First-principles data

According to LDA, an ultrathin sheet of TaSnS2Se2 (both in-plane lattice constants changed by +0.8%) (remark: doubtful) has an electron work function of 5.5 eV.
At the PBEsol level, an ultrathin sheet of YCBr shows an electron work function of 4.6 eV.
According to HSE03, an ultrathin sheet of ReSSe (remark: doubtful: this k-mesh is coarse for a metal) has an electron work function of 4.6 eV.
At the r2SCAN+D3(BJ) level, an ultrathin sheet of Ge2P2Te (both in-plane lattice constants changed by +2.4%) shows an electron work function of 5.1 eV.
According to PBEsol, an ultrathin sheet of TiSnSe4 (both in-plane lattice constants changed by -0.75%) has an electron work function of 5.8 eV.
At the PBEsol level, an ultrathin sheet of MoReS4 shows an electron work function of 4.5 eV.
At the r²SCAN level, an ultrathin sheet of TaSnTe4 shows an electron work function of 5.0 eV.
At the PBE level, an ultrathin sheet of ZrSnTe4 shows an electron work function of 5.2 eV.
According to r²SCAN, an ultrathin sheet of FeCoTe2 (both in-plane lattice constants changed by +2.25%) (remark: doubtful) has an electron work function of 4.1 eV.
At the PBEsol level, an ultrathin sheet of MoSeTe (both in-plane lattice constants changed by +3%) shows an electron work function of 4.8 eV.
At the r²SCAN level, a sheet of FeS (+0.75% uniaxial strain in its plane, at right angles to a shortest lattice vector) shows an electron work function of 4.9 eV.
At the PBEsol level, an ultrathin sheet of HfTiSe2Te2 (ε = +1.5% along the shortest lattice translation, zero transverse strain) (remark: doubtful) shows an electron work function of 4.9 eV.